- AgTaSe3 [Cmcm]: r²SCAN+rVV10 net magnetic moment 0.0 μB/atom
- MoReO5 [Amm2]: r²SCAN net magnetic moment 0.0 μB/atom
- CaMgPt2 intermetallic [P63/mmc, no. 194]: r²SCAN net magnetic moment 0.0 μB/atom
- Ca2SbO3(OH)3 [P31m, no. 157]: r²SCAN net magnetic moment 0.0 μB/atom